Crystal & Symmetry & Case & Functional & Result \\
\hline
Hf$_{2}$S$_{2}$TeSe & - & nanosheet & r2SCAN & formation energy -1.54 eV per atom \\
LaSrSi$_{4}$(1 0 0) & I$\bar{4}$m2 & 8.7 Å thick layer & r2SCAN & mean distance to the nearest neighbour 2.574 Å; distance between the film's outermost nuclei 6.721 Å; shortest distance between two atoms 2.298 Å \\